Task: estimate the r²SCAN result for Al₄ZnNi (I4₁/amd, No. 141).
Answer: G 56.9 GPa, Young's modulus E 144 GPa, Poisson coefficient 0.26, volumetric mass density 4.01 g cm⁻³, bulk modulus under hydrostatic loading 102 GPa and A^U 0.26

Q: What does r²SCAN give for TiIrGa5 (P4/mmm)?
A: The bulk elastic modulus is 123 GPa.